| formula | method | remark | ΔEr (each adsorbed species calculated separately) [eV] |
|---|---|---|---|
| reaction CH2C(O)CHCHCHCH* + O* → CH2C(O)CHCHCHC* + OH* on the Pt(111) surface | r2SCAN+rVV10//rev-vdW-DF2 | not checked against measurements | 0.03 |